First-principles data

A Zn atom (bonded to 4 O; 3.88 Å from the defect) at interstitial H (charge +1; as a hydroxyl; nearest metals Ga at 2.4 Å, Ga at 2.6 Å, Zn at 2.7 Å, Zn at 2.9 Å and In at 3.2 Å) in amorphous InGaZnO4 of low density (4.75 g/cm³) was studied in LAK on r²SCAN geometries (remark: such values missed their lab check; a learned potential made the glass), where its C_Q (e²qQ/h) of ⁶⁷Zn equals 15.1 MHz.